{"formula": "Pd substituting for one Al atom in the top layer of Al/Ir-terminated IrAl(110)", "xc": "BEEF-vdW on rescaled rev-vdW-DF2 geometries", "remark": "the same calculation in rev-vdW-DF2 missed its lab check on pure metals", "substitution energy (Pd taken from solid Pd, Al returned to solid Al) [eV]": 2.06, "segregation energy (from the like site 4.4 Å deep, negative if this site is favored) [eV]": -1.00}
{"formula": "wurtzite AlN", "sg": "P63mc", "case": "Mg on Al's site next to Ti on Al's site, charge +1, spin 1/2, about Cs symmetry, nucleus: Al with 4 N at 1.87 to 1.91 Å, 1.91 Å from the atom with the most spin", "xc": "DD-PBE0 on HSE06 geometries", "remark": "the isotropic part lacks core polarization", "isotropic ²⁷Al hyperfine coupling a [MHz]": -26.8, "axial ²⁷Al hyperfine coupling b (A∥ = a + 2b) [MHz]": 1.25}
{"formula": "the aqueous equilibrium [Au(C3H3O4)(OH)]⁻ ⇌ [Au(C3H2O4)(OH)]²⁻ + H⁺", "case": "ligand, in any protonation state: malonate", "xc": "PBE0-D3(BJ)/SMD//B3LYP-D4 with 12 explicit outer waters", "remark": "the same calculation in ωB97M-V/SMD missed its lab check; the method's mean absolute error on like measurements is 2.2 log units", "pKa at 25 °C": 2.7}
{"formula": "α-cristobalite SiO2(101) surface with 4.9 single silanol groups per nm²", "case": "O atom (in CoHO2; bonded to O and Co; accepting an H bond from O) of the adsorbed product of the step O-Co(C5H5)* + H2O2 → O-Co(OOH)* + CpH (earlier: CoCp2 binds at O-H and loses Cp as CpH), coverage 0.61 per nm²", "xc": "r²SCAN ΔSCF on r²SCAN+rVV10 geometries", "remark": "not checked against measurements; the product may have lower forms", "core-level O 1s binding-energy shift (relative to O bonded to H and O in gaseous H2O2) [eV]": -3.09, "initial-state part of the O 1s shift (relative to O bonded to H and O in gaseous H2O2) [eV]": -0.45, "final-state (screening) part of the O 1s shift (relative to O bonded to H and O in gaseous H2O2) [eV]": -2.64}
{"formula": "β-Ga2O3", "sg": "C2/m", "case": "Ge on Ga's site next to Mg on Ga's site, charge +1, spin 1/2, on the Ga site with 4 O at a mean 1.84 Å and the Ga site with 6 O at a mean 2.00 Å, about C1 symmetry", "xc": "DD-PBE0 on HSE06 geometries", "net spin on all the Ga atoms [electrons]": -0.02, "net spin on all the Ge atoms [electrons]": 0.00, "net spin on all the Mg atoms [electrons]": 0.00, "net spin on all the O atoms [electrons]": 1.03}
{"formula": "β-Si3N4(0001) surface with 6.0 NH2/nm² and 6.0 NH/nm²", "case": "reaction N-H* + N-Si(NH2)3* → (N)2Si(NH2)2* + NH3 (condensation; following N-H* + SiCl4 → N-SiCl3* + HCl and then N-SiCl3* + NH3 → N-SiCl2(NH2)* + HCl and then N-SiCl2(NH2)* + NH3 → N-SiCl(NH2)2* + HCl and then N-SiCl(NH2)2* + NH3 → N-Si(NH2)3* + HCl; the grafted Si is bonded to one NH of the surface), 1.50 nm² cell", "xc": "r²SCAN+rVV10", "remark": "charges from the smooth valence density", "Bader charge of the reacting H atom at the transition state [e]": 0.53, "Bader charge of the reacting Si atom at the transition state [e]": 3.11}
{"formula": "Y on Ti's site in amorphous TiSi", "case": "mean over sites", "xc": "PBEsol on r²SCAN geometries", "remark": "not checked against measurements; a learned potential made the glass; sites were chosen for an easy hop of the host's atom", "binding energy to a neighbouring Ti vacancy (positive if they attract) [eV]": 0.51}
{"formula": "diamond cubic silicon", "sg": "Fd-3m", "case": "Ga_Si-Co_i, charge 0, spin 1, about C3v symmetry, nucleus: Co with 1 Ga at 2.43 Å and 9 Si at 2.45 to 2.76 Å, part of the defect and with the most spin", "xc": "HSE06", "remark": "not checked against measurements", "quadrupole coupling eQVzz/h of ⁵⁹Co [MHz]": 7.54, "field-gradient asymmetry η": 0.00}